Computed values

When Sc7BiTe2Se2 (P1) (close pair) is calculated with GGA-PBEsol, the closest separation of the Bi atom pair is 4.199 Å.